Crystal & Symmetry & Case & Method & Result \\
\hline
cubic ordered NiSn1.25Ge0.75 & #215 & +2.4% axial strain in the [001] direction & DFT-r2SCAN & density 7.820 g/cc; average nearest-neighbour interatomic distance 2.608 Å; shortest Sn–neighbor distance in the first coordination shell 2.577 Å; longest Sn bond length in the first coordination shell 2.669 Å; mean ε_trans -0.663 % \\
orthorhombic ordered Ge0.75Sn0.25S0.5Se0.5 & #65 & - & DFT-r2SCAN & density 5.213 g/cc; average nearest-neighbour interatomic distance 2.773 Å; unit-cell parameter a 7.978 Å; unit-cell parameter b 11.20 Å; unit-cell edge length c 3.982 Å; ⟨d⟩ from the Ge site to its 6 NNs 2.791 Å \\
Zr3Nb2WN6 & P3m1 & - & DFT-r2SCAN & density 8.988 g/cc; average nearest-neighbour interatomic distance 2.211 Å; unit-cell parameter a 3.041 Å; unit-cell edge length c 16.78 Å; ⟨d⟩ from the W site to its 6 NNs 2.181 Å \\
rhombohedral CsRbK2ZnSb2 & #160 & - & DFT-HSE06 & density 2.994 g/cc; average nearest-neighbour interatomic distance 3.211 Å; unit-cell parameter a 6.166 Å; unit-cell edge length c 30.59 Å; average distance from the Sb site to its first coordination shell 2.491 Å \\